Calculated properties

crystal  system  method  remark  result
clean Cu(100)  ordered monolayer of the amine C6H7N (R-NH2 → RNH2*, R = phenyl), grafting density 3.94 molecules/nm², 2 per simulation cell  r2SCAN+rVV10 on rev-vdW-DF2 geometries  not checked against measurements; not every molecule is bonded to the surface  reaction energy per molecule (from the uncoated surface and the gas, negative if favourable) -1.05 eV
adsorbate-free MgO(100)  ordered monolayer of the thiol C18H38S (R-SH → RS* + H*, R = octadecyl, H* on a surface anion), grafting density 4.55 molecules/nm², 2 per simulation cell  r2SCAN+rVV10 on rev-vdW-DF2 geometries  not checked against measurements; protons moved, so the layer isn't quite the equation's product  reaction energy per molecule (from the uncoated surface and the gas, negative if favourable) -2.14 eV
bare RuAl(110)  ordered monolayer of the thiol C4H10S (R-SH → RS* + ½ H2, R = butyl), 3.99 molecules per nm², 1 per cell  rev-vdW-DF2  not checked against measurements; r2SCAN+rVV10's magnetism here may be an artefact  reaction energy per molecule (from the uncoated surface and the gas, negative if favourable) -2.46 eV; reaction energy per area (from the uncoated surface and the gas, negative if favourable) -9.8 eV/nm²; work function of the uncoated surface 4.95 eV
clean Au(111)  ordered monolayer of the phosphonic acid C18H39O3P (R-PO(OH)2 → RPO3* + H2, R = octadecyl), grafting density 3.43 molecules/nm², 1 per simulation cell  BEEF-vdW on rev-vdW-DF2 geometries  not checked against measurements; without the herringbone reconstruction  reaction energy per molecule (from the uncoated surface and the gas, negative if favourable) 0.38 eV; work function of the uncoated surface 5.37 eV
bare Pd(111)  ordered monolayer of the thiol C10H5F17S (R-SH → RS* + ½ H2, R = 1H,1H,2H,2H-perfluorodecyl), 3.81 molecules per nm², 1 per cell  BEEF-vdW on rev-vdW-DF2 geometries  not checked against measurements; r2SCAN+rVV10's magnetism here may be an artefact  reaction energy per molecule (from the uncoated surface and the gas, negative if favourable) -1.90 eV; work function of the uncoated surface 5.48 eV
bare Rh(111)  ordered monolayer of the alcohol C18H38O (R-OH → RO* + ½ H2, R = octadecyl), 4.6 molecules per nm², 2 per cell  rev-vdW-DF2  not checked against measurements  reaction energy per molecule (from the uncoated surface and the gas, negative if favourable) -1.78 eV; reaction energy per area (from the uncoated surface and the gas, negative if favourable) -8.2 eV/nm²; work function of the uncoated surface 5.46 eV
bare monoclinic ZrO2(001)  ordered monolayer of the alcohol C10H5F17O (R-OH → RO* + H*, R = 1H,1H,2H,2H-perfluorodecyl, H* on a surface anion), 2.48 molecules per nm², 2 per cell  r2SCAN+rVV10 on rev-vdW-DF2 geometries  not checked against measurements; the surface may rebuild to a lower form  reaction energy per molecule (from the uncoated surface and the gas, negative if favourable) -3.13 eV
bare β-Ga2O3(010)  ordered monolayer of the phosphonic acid C6H7O3P (R-PO(OH)2 → RPO3H* + H*, R = phenyl, H* on a surface anion), 2.91 molecules per nm², 2 per cell  BEEF-vdW on rev-vdW-DF2 geometries  not checked against measurements; the uncoated surface has a lower, rebuilt form; protons moved, so the layer isn't quite the equation's product; includes a rearrangement of the surface  reaction energy per molecule (from the uncoated surface and the gas, negative if favourable) -3.39 eV
clean Al(111)  ordered monolayer of the carboxylic acid C3H6O2 (R-COOH → RCOO* + ½ H2, R = ethyl), grafting density 3.63 molecules/nm², 1 per simulation cell  rev-vdW-DF2  not checked against measurements; a thicker slab binds a little more weakly  reaction energy per molecule (from the uncoated surface and the gas, negative if favourable) -1.89 eV; reaction energy per area (from the uncoated surface and the gas, negative if favourable) -6.9 eV/nm²
pristine (0001) face of the α polymorph of Al$_{2}$O$_{3}$  ordered monolayer of the phosphonic acid C7H9O3P (R-PO(OH)2 → RPO3H* + H*, R = benzyl, H* on a surface anion), grafting density 5.11 molecules/nm², 2 per simulation cell  optB88-vdW on rev-vdW-DF2 geometries  not checked against measurements; protons moved, so the layer isn't quite the equation's product; the molecules pull a cation off the surface, and may etch it  reaction energy per molecule (from the uncoated surface and the gas, negative if favourable) -3.78 eV
bare rutile SnO$_{2}$(110)  ordered monolayer of the thiol C11H22S (R-SH → RS* + H*, R = undec-10-enyl, H* on a surface anion), grafting density 2.33 molecules/nm², 1 per simulation cell  optB88-vdW on rev-vdW-DF2 geometries  not checked against measurements; sensitive to the slab's thickness  reaction energy per molecule (from the uncoated surface and the gas, negative if favourable) -3.13 eV
bare AlN(10-10)  ordered monolayer of the phosphonic acid C11H25O4P (R-PO(OH)2 → RPO3H* + H*, R = 11-hydroxyundecyl, H* on a surface anion), 3.24 molecules per nm², 1 per cell  rev-vdW-DF2  not checked against measurements; protons moved, so the layer isn't quite the equation's product  reaction energy per molecule (from the uncoated surface and the gas, negative if favourable) -7.35 eV; reaction energy per area (from the uncoated surface and the gas, negative if favourable) -23.8 eV/nm²
bare rutile GeO$_{2}$(110)  ordered monolayer of the carboxylic acid C5H10O2 (R-COOH → RCOO* + H*, R = butyl, H* on a surface anion), grafting density 2.8 molecules/nm², 1 per simulation cell  rev-vdW-DF2  not checked against measurements; sensitive to the slab's thickness  reaction energy per molecule (from the uncoated surface and the gas, negative if favourable) -2.37 eV; reaction energy per area (from the uncoated surface and the gas, negative if favourable) -6.6 eV/nm²
bare TiN(100)  ordered monolayer of the alkyne C20H38 (R-C≡CH → RCC* + ½ H2, R = octadecyl), 4.48 molecules per nm², 2 per cell  r2SCAN+rVV10 on rev-vdW-DF2 geometries  not checked against measurements  reaction energy per molecule (from the uncoated surface and the gas, negative if favourable) -1.96 eV; work function of the uncoated surface 2.78 eV
clean Ta(110)  ordered monolayer of the amine C6H7N (R-NH2 → RNH2*, R = phenyl), grafting density 4.35 molecules/nm², 2 per simulation cell  BEEF-vdW on rev-vdW-DF2 geometries  not checked against measurements; not every molecule is bonded to the surface; a ring has leant over, and binds through its carbons  reaction energy per molecule (from the uncoated surface and the gas, negative if favourable) -1.08 eV
hydroxylated m-HfO$_{2}$($\bar{1}$11) surface, 2.3 terminal OH groups and 2.3 bridging OH groups per nm²  ordered monolayer of the aminosilane C22H49NSi (O-H* + R-SiMe2(NMe2) → O-SiMe2R* + HNMe2, R = octadecyl), grafting density 2.29 molecules/nm², 1 per simulation cell  BEEF-vdW on rev-vdW-DF2 geometries  not checked against measurements  reaction energy per molecule (from the uncoated surface and the gas, negative if favourable) -2.08 eV
adsorbate-free RuO$_{2}$(110)  ordered monolayer of the sulfonic acid C6H6O3S (R-SO3H → RSO3* + H*, R = phenyl, H* on a surface anion), grafting density 3.4 molecules/nm², 2 per simulation cell  BEEF-vdW on rev-vdW-DF2 geometries  not checked against measurements; r2SCAN+rVV10's magnetism here may be an artefact; without spin, though the layer may be magnetic  reaction energy per molecule (from the uncoated surface and the gas, negative if favourable) -2.34 eV
clean Ni(111)  ordered monolayer of the sulfonic acid C12H26O3S (R-SO3H → RSO3* + ½ H2, R = dodecyl), grafting density 3.85 molecules/nm², 1 per simulation cell  optB88-vdW on rev-vdW-DF2 geometries  not checked against measurements  reaction energy per molecule (from the uncoated surface and the gas, negative if favourable) -2.47 eV
4H-SiC(0001) slab whose top Si atoms each carry one OH  ordered monolayer of the silanetriol C6H8O3Si (O-H* + R-Si(OH)3 → O-Si(OH)2R* + H2O, R = phenyl), grafting density 4.88 molecules/nm², 2 per simulation cell  BEEF-vdW on rev-vdW-DF2 geometries  not checked against measurements; on the hexagonally stacked one of this polytype's two terraces; the silanes aren't cross-linked  reaction energy per molecule (from the uncoated surface and the gas, negative if favourable) 1.11 eV
bare tetragonal SrTiO3(001), TiO2-ended  ordered monolayer of the phosphonic acid C8H19O3P (R-PO(OH)2 → RPO3H* + H*, R = octyl, H* on a surface anion), grafting density 4.95 molecules/nm², 3 per simulation cell  BEEF-vdW on rev-vdW-DF2 geometries  not checked against measurements; a proton has passed between the heads, so the equation gives their average form  reaction energy per molecule (from the uncoated surface and the gas, negative if favourable) -2.37 eV
adsorbate-free GaN(10$\bar{1}$0)  ordered monolayer of the carboxylic acid C8H8O2 (R-COOH → RCOO* + H*, R = benzyl, H* on a surface anion), grafting density 2.43 molecules/nm², 2 per simulation cell  BEEF-vdW on rev-vdW-DF2 geometries  not checked against measurements  reaction energy per molecule (from the uncoated surface and the gas, negative if favourable) -3.48 eV
clean β-Mo$_{2}$N(001)  ordered monolayer of the thiol C12H26S (R-SH → RS* + ½ H2, R = dodecyl), grafting density 5.54 molecules/nm², 1 per simulation cell  r2SCAN+rVV10 on rev-vdW-DF2 geometries  not checked against measurements; r2SCAN+rVV10's magnetism here may be an artefact; the uncoated surface has a lower, rebuilt form  reaction energy per molecule (from the uncoated surface and the gas, negative if favourable) -3.06 eV
clean Ru(10$\bar{1}$0)  ordered monolayer of the carboxylic acid C9H18O2 (R-COOH → RCOO* + ½ H2, R = octyl), grafting density 3.49 molecules/nm², 2 per simulation cell  r2SCAN+rVV10 on rev-vdW-DF2 geometries  not checked against measurements  reaction energy per molecule (from the uncoated surface and the gas, negative if favourable) -2.52 eV; work function of the uncoated surface 4.83 eV
bare Pt(111)  ordered monolayer of the alkyne C20H38 (R-C≡CH → RCC* + ½ H2, R = octadecyl), 4.28 molecules per nm², 2 per cell  r2SCAN+rVV10 on rev-vdW-DF2 geometries  not checked against measurements; includes a rearrangement of the surface  reaction energy per molecule (from the uncoated surface and the gas, negative if favourable) -2.98 eV
bare anatase TiO2(101)  ordered monolayer of the thiol C7H8S (R-SH → RS* + H*, R = benzyl, H* on a surface anion), 5.17 molecules per nm², 2 per cell  rev-vdW-DF2  not checked against measurements; protons moved, so the layer isn't quite the equation's product  reaction energy per molecule (from the uncoated surface and the gas, negative if favourable) -0.93 eV; reaction energy per area (from the uncoated surface and the gas, negative if favourable) -4.8 eV/nm²
clean Nb(110)  ordered monolayer of the carboxylic acid C19H38O2 (R-COOH → RCOO* + ½ H2, R = octadecyl), grafting density 5.21 molecules/nm², 2 per simulation cell  r2SCAN+rVV10 on rev-vdW-DF2 geometries  not checked against measurements; a carboxylate has bent over, and binds through its carbon too  reaction energy per molecule (from the uncoated surface and the gas, negative if favourable) -4.71 eV
bare (001) face of tetragonal W$_{2}$N adopting the β-Mo$_{2}$N structure  ordered monolayer of the carboxylic acid C9H18O2 (R-COOH → RCOO* + ½ H2, R = octyl), grafting density 5.46 molecules/nm², 1 per simulation cell  r2SCAN+rVV10 on rev-vdW-DF2 geometries  not checked against measurements; the uncoated surface has a lower, rebuilt form  reaction energy per molecule (from the uncoated surface and the gas, negative if favourable) -3.73 eV
bare TiC(100)  ordered monolayer of the carboxylic acid C5H10O2 (R-COOH → RCOO* + ½ H2, R = butyl), 4.29 molecules per nm², 2 per cell  BEEF-vdW on rev-vdW-DF2 geometries  not checked against measurements  reaction energy per molecule (from the uncoated surface and the gas, negative if favourable) -0.98 eV; work function of the uncoated surface 4.65 eV
bare Ag(111)  ordered monolayer of the carboxylic acid C11H5F17O2 (R-COOH → RCOO* + ½ H2, R = 1H,1H,2H,2H-perfluorodecyl), 3.47 molecules per nm², 1 per cell  rev-vdW-DF2  not checked against measurements  reaction energy per molecule (from the uncoated surface and the gas, negative if favourable) -0.91 eV; reaction energy per area (from the uncoated surface and the gas, negative if favourable) -3.2 eV/nm²; work function of the uncoated surface 4.76 eV
clean θ-TaN(0001) slab terminated in Ta  ordered monolayer of the phosphonic acid C6H7O3P (R-PO(OH)2 → RPO3H* + ½ H2, R = phenyl), grafting density 3.84 molecules/nm², 2 per simulation cell  BEEF-vdW on rev-vdW-DF2 geometries  not checked against measurements; the uncoated surface has a lower, rebuilt form; not every molecule is bonded to the surface; a ring has leant over, and binds through its carbons; a proton has passed between the heads, so the equation gives their average form  reaction energy per molecule (from the uncoated surface and the gas, negative if favourable) -3.00 eV
adsorbate-free wurtzite-structure ZnO(10$\bar{1}$0)  ordered monolayer of the carboxylic acid C13H23F3O2 (R-COOH → RCOO* + H*, R = 12,12,12-trifluorododecyl, H* on a surface anion), grafting density 3.98 molecules/nm², 2 per simulation cell  rev-vdW-DF2  not checked against measurements  reaction energy per molecule (from the uncoated surface and the gas, negative if favourable) -2.99 eV; reaction energy per area (from the uncoated surface and the gas, negative if favourable) -11.9 eV/nm²
clean Ir(111)  ordered monolayer of the phosphonic acid C11H25O3P (R-PO(OH)2 → RPO3H* + ½ H2, R = undecyl), grafting density 3.93 molecules/nm², 1 per simulation cell  rev-vdW-DF2  not checked against measurements; a thicker slab probably binds a little more strongly  reaction energy per molecule (from the uncoated surface and the gas, negative if favourable) -2.13 eV; reaction energy per area (from the uncoated surface and the gas, negative if favourable) -8.4 eV/nm²